First-principles data

Formula, Functional, Length of the breaking C-C bond at the TS [Å], "ν‡ (magnitude of the imaginary frequency, fixed slab) [cm-1]", Transition-state net Bader charge of the adsorbate [e], ZPE difference between transition state and initial state [eV]
CCH2CH2CCCHCHC(a) → CCH2CH2C(a) + CCHCHC(a) on the iridium (111) surface, rev-vdW-DF2, 1.94, 584, -0.97, -0.10
surface reaction cyclo[C(CH2CH3)(O)CHCCHCHCH](a) → CH3CH2C(O)CHCCHCHCH(a) on the Ru(0001) facet, rev-vdW-DF2, 1.93, 481, -1.12, -0.13